HSE06 hybrid DFT run on tetragonal AgCu₂TiS₄ (I4̄2m), point defect P_S, substituted fraction x = 1/16 finished: DOS near EF (about ±0.4 eV) = 0.347 states/eV per atom
DFT (PBEsol) run on rhombohedral Ta₆Al₇ (R3̄m), (101̄1) surface, 8.7 Å thick finished: WF = 4.0 eV
HSE06 hybrid DFT run on Sr2MgIr4Ge3 (P-4m2), neutral H interstitial, 30-atom cell, from the pure elements (remark: doubtful: it includes the strain energy of another functional's geometry) finished: ΔEf = 0.0 eV
r2SCAN meta-GGA run on tetragonal Hf₂Ni₂Au (P4/mbm), (100) surface, 6.9 Å thick finished: surface energy = 2.2 J/m²